First-principles data

CdSiN2 (space group P-6m2) / PET-MAD-S 1.6 (machine-learned potential) (remark: doubtful: it includes the strain energy of another functional's geometry) / enthalpy of formation: 0.98 eV per atom
ordered ZnS0.5Te0.5 (space group P-4m2), -1% (001) biaxial strain / GGA-PBE (remark: without LO-TO splitting) / ω_max(Γ): 253 cm^-1
elemental ruthenium (Ru), under +2.25% shear between [0001] and [1-100] / MACE-MPA-0 (machine-learned potential) / lowest ω_opt(Γ) (< 0 if imaginary): 175.0 cm^-1
cesium manganese triiodide (CsMnI3) (space group P6_3/mmc) / GGA-PBE / theoretical direct band gap: 1.865 eV